Computed values

SrZn2SnGe [I4mm, no. 107] / PET-OMAD-S (machine-learned potential) / formation energy: -0.36 eV/atom
TiRhNiAl [F-43m, no. 216] / r²SCAN+rVV10 / formation energy: -0.81 eV/atom
CdAl4O7 [C2/c, no. 15] / DFT-LDA / formation energy: -3.03 eV/atom
TaNi2Al3 [P4/mmm] / DFT (r2SCAN) / formation energy: -0.56 eV/atom
Mg6LaTi [P4/mmm, no. 123] / BLYP (remark: not the ground state) / formation energy: 0.05 eV/atom
MnPtAg [I4mm, no. 107] / hybrid DFT (HSE06) / formation energy: -0.33 eV/atom
SbB3As4 [P-4m2, no. 115] / DFT (r2SCAN) / formation energy: 0.11 eV/atom
SrPb2Bi [P4/mmm, no. 123] / DFT (r2SCAN) / formation energy: -0.48 eV/atom